Computed values

the reactant complex of the gas-phase protolysis VCl4 + CH3OH → V(CH3O)Cl3 + HCl, doublet by r2SCAN-D4//ωB97X-D3(BJ) (remark: not checked against measurements) -> H(298 K) − ΣH(free reactants, 298 K) -46.0 kJ/mol
pre-reaction complex for the gas-phase abstraction reaction InF$_3$ + GeH$_3$ → InF$_2$ + GeH$_3$F, doublet by ωB97M-V//ωB97X-D3(BJ) (remark: not checked against measurements) -> H(298 K) − ΣH(free reactants, 298 K) -45.6 kJ/mol
reactant-complex minimum on the gas-phase potential energy surface for the protolysis HfF$_4$ + CH$_3$CH(CH$_3$)OH → Hf(CH$_3$CH(CH$_3$)O)F$_3$ + HF, singlet by PBE0-D3(BJ)//ωB97X-D3(BJ) (remark: not checked against measurements) -> H(298 K) − ΣH(free reactants, 298 K) -88.4 kJ/mol
intermediate in the gas-phase ligand metathesis Co(CH$_2$CHCH$_2$)(CO)$_3$ + Al(CH$_3$)$_3$ → Co(CH$_3$)(CO)$_3$ + Al(CH$_2$CHCH$_2$)(CH$_3$)$_2$, singlet, with both the old and the new bonds by PBE0-D3(BJ)//ωB97X-D3(BJ) (remark: not checked against measurements) -> H(298 K) − ΣH(free reactants, 298 K) 46.2 kJ/mol